DFT results

crystal; symmetry; case; theory; calculated energy gap of the paramagnetic state from dynamical mean-field theory [eV]; largest PM-state long-lived site magnetic moment along one axis calculated with DMFT [μ_B]; largest unscreened (instantaneous) local moment along one axis within DMFT [μ_B]
orthorhombic vanadium(III) oxide bromide; Pmmn; double counting: following, kelvin: 600; PBEsol+DMFT at 600 K, paramagnetic; 1.0; 2.0; 2.19
rhombohedral MoLiCs₂Cl₆; R3̄; double counting: following, kelvin: 600; PBEsol+DMFT at 600 K, paramagnetic; 0.0; 2.6; 2.83